{"compound": "Ag", "space_group": "Fm3̄m", "system": "Cl adatom on the (111) surface, unreconstructed, with the B step (close-packed, with a triangular microfacet), on the vicinal (332) surface with terraces 13.2 Å wide, one Cl per 8.6 Å of step, with Cl at the step, bonded to 1 Ag of the step's edge", "method": "DFT (PBEsol)", "remark": "not checked against measurements; on a coarse k-mesh; may be a saddle", "E − E(most stable step site) [eV]": 0.46}
{"compound": "low quartz (SiO₂)", "system": "magnesium-tin pair (Mg_Si–Sn_Si), net spin 0 μB at charge 0 and 1 μB at charge -1", "method": "HSE06 hybrid DFT", "remark": "it has rearranged away from the named sites", "transition level ε(-/0) measured from the VBM [eV]": 3.25, "transition level ε(-/0) measured down from the CBM [eV]": 4.57}
{"compound": "gaseous Mo(PF3)2", "system": "name: bis(trifluorophosphine)molybdenum", "method": "ωB97M-V//ωB97X-D3(BJ)", "remark": "a ground state's spin is unsure", "energy change of the cation on relaxation from the neutral geometry [eV]": -0.89, "energy change of the anion on relaxation from the neutral geometry [eV]": -0.37}
{"compound": "wurtzite GaN with Sc on 50% of the cation sites, with the dopants confined to every second basal plane", "system": "stress-free, Ga24Sc24N48 cell", "method": "DFT (PBEsol)", "remark": "not checked against measurements", "static k value perpendicular to the c-axis at fixed strain": 12.33, "clamped static relative permittivity along the c axis": 14.33}
{"compound": "Si(100)-(2×1), with one F on each dimer atom", "system": "surface Si atom (bonded to F and 3 Si; 1.5 Å below the surface's top heavy atom; one of 8 alike)", "method": "r2SCAN on r2SCAN+rVV10 geometries", "initial-state Bader charge of Si (no core hole) [e]": 0.87, "Bader atomic charge q(Si) in the core-hole final state, hole charge counted [e]": -0.23}
{"compound": "rutile TiO₂ with 1 Ti replaced by Sn in a supercell of 8 formula units", "system": "(110) film clamped to the lattice of SnO2, space group Cm, the ideal rutile cell's axes a ≤ b, single domain at 0 K and fixed strain", "method": "DFT (PBEsol)", "remark": "the same calculation in r2SCAN+rVV10 missed its lab check; a very soft mode makes the permittivity uncertain normal to the film; the cell is polar, so this may be a frozen ferroelectric's response; undoped rutile TiO2 comes out much too soft", "minimum principal static relative permittivity": 42.9, "intermediate principal static dielectric constant": 89.5, "largest eigenvalue of the static dielectric tensor": 169}
{"compound": "gas-phase proton-transfer reaction TaF₅ + CH₃OH → Ta(CH₃O)F₄ + HF", "method": "r2SCAN-D4//ωB97X-D3(BJ)", "remark": "the same calculation in ωB97M-V missed its lab check on activation energies; the saddle lies below the separated products", "enthalpy of activation at 298 K (singlet pathway, from separated reactants) [kJ/mol]": -17.2}
{"compound": "freestanding (111)-oriented ZrO₂ thin film 5 cation layers thick, cut from the ferroelectric orthorhombic Pca2_1 phase", "system": "polar axis c, with 1 × (F⁻ added on the positive face and H⁺ added on the negative face) per 46 Å² cell", "method": "PBEsol on r2SCAN+rVV10 geometries", "remark": "not checked against measurements", "γ_surf (mean of both faces, relative to the crystal and free HF at 0 K) [J/m²]": 0.85, "E − E_ref (ref.: bulk monoclinic P21/c with isolated HF at 0 K) [meV per cation]": 295.3, "energy of the uncleaved crystal above the bulk monoclinic phase (space group P21/c) [meV per cation]": 52.3, "E_ads per charge pair put on the faces of the bare film by taking up HF (negative if favourable) [eV]": -2.515}